Simulation summary

Sr3W2O9 (C2/c) was studied in r2SCANh (remark: without LO-TO splitting), where its highest zone-center phonon equals 914 cm⁻¹.